DFT results

r2SCAN, from the optical spectrum predicts that SrMoO2N (space group Pmma) has a plasma energy of the free electrons of 4.13 eV.

r2SCAN+rVV10, from the optical spectrum predicts that SrAu4Zn2 (space group I4/mmm, no. 139) has a plasma energy of the free electrons of 5.48 eV.